First-principles data

monoclinic HfO2 [P21/c], Sc on Hf's site next to Zr on Hf's site by PBE0 (remark: the host may rearrange around Sc_Hf(+1)) -> binding energy Eb for Sc_Hf^{+} + Zr_Hf^{0} → (Sc_Hf-Zr_Hf)^{+} (positive = bound) 0.01 eV